Computed values

Task: estimate the CCSD(T)//ωB97X-D3(BJ) result for the gas-phase ion-pair formation e⁻ + HfCl2Br → HfCl2⁺ + Br⁻ + e⁻ (remark: not checked against measurements).
Answer: 0 K thermochemical threshold energy 8.76 eV

Q: What does DFT (LDA) give for an anatase cell of 8 TiO₂ units with 2 Ga and 1 Mo occupying Ti positions (energetically most favorable arrangement found, no external stress, Cm space group, axes of the anatase parent cell with a ≤ b) (remark: not checked against measurements)?
A: The a-axis length is 3.725 Å, the unit cell parameter b is 3.744 Å, the length of lattice vector c is 9.622 Å, the volume per f.u. is 33.55 Å3 and the maximum deviation of the cell angles from 90° is 0.2 degrees.

Task: estimate the optB88-vdW//rev-vdW-DF2 result for star-C4 adsorbed on Al-terminated θ-CuAl2(001) (star-C4: three bare carbon atoms around a fourth) (remark: the same calculation in rev-vdW-DF2 missed its lab check; the surface itself rearranges).
Answer: reaction energy of formation from gaseous CH₄ and gaseous H₂ 8.16 eV

Task: estimate the rev-vdW-DF2 result for an ordered monolayer of the thiol C12H23F3S (R-SH → RS* + H*, R = 12,12,12-trifluorododecyl, H* on a surface anion) on bare Cu2O(111) (3.23 molecules per nm², 1 per cell) (remark: a non-stoichiometric surface may be more stable; includes a rearrangement of the surface).
Answer: number of gauche defects in the chains 0 per cell, average number of bonds formed with the substrate 2 per molecule and average distance from the adsorbate's S to the surface Cu atoms it is bonded to 2.17 Å

Q: What does rev-vdW-DF2//r2SCAN+rVV10 give for the removal of one surface atom as Mo(g) on S-covered Mo(100) at a coverage of 5.1 S atoms/nm², starting from the clean surface (A = 0.79 nm² per surface cell) (remark: not checked against measurements; an upper bound; r2SCAN+rVV10's magnetism here may be an artefact)?
A: The energy cost of removal at the easiest site found, with any ligands abstracted from the surface is 7.26 eV.

Task: estimate the r2SCAN+rVV10 with HSE06 band edges result for Er_W in 2H-tungsten disulfide (remark: a charge may not be stable; this method missed its lab check).
Answer: lower limit of the stable charge states -3 e

Task: estimate the optB88-vdW//r2SCAN+rVV10 result for the reaction N-H* + MoO2Cl2 → N-MoO2Cl* + HCl at a full inhibitor layer of CF3COOH (bound by CF3COOH + NH2* → C2O2F3* + NH3; 3.4 per nm²), less one molecule per cell, on a-Si₃N₄ with an areal density of 4.3 per nm² for NH₂ and 4.3 per nm² for NH (slab cell with a surface area of 1.16 nm²) (remark: not checked against measurements; its edge-sharing tetrahedra may be unusually reactive; one patch of a glass that a learned potential made; the slab has a lower form).
Answer: saddle-point energy relative to the isolated reactants 0.12 eV, transition-state energy relative to the adsorbed state 1.13 eV, reaction energy from the separated reactants to the adsorbed products 0.10 eV and overall energy change of reaction from isolated reactants to isolated products 0.20 eV

Q: What does r2SCAN+rVV10 give for the reaction SiH3CH3(g) → SiH3* + CH3* (dissociative adsorption) at the two atoms of one dimer (bare Si and bare Si) on (001)-oriented Si with an otherwise Cl-saturated 2×1 surface reconstruction (lateral cell size 2.36 nm²) (remark: this method missed its lab check on barriers; a higher saddle may lie on the way)?
A: The barrier height ΔE‡ referenced to the adsorbed reactant state is 1.24 eV, the ΔETS (vs. separated reactants) is 0.51 eV and the reverse barrier is 3.05 eV.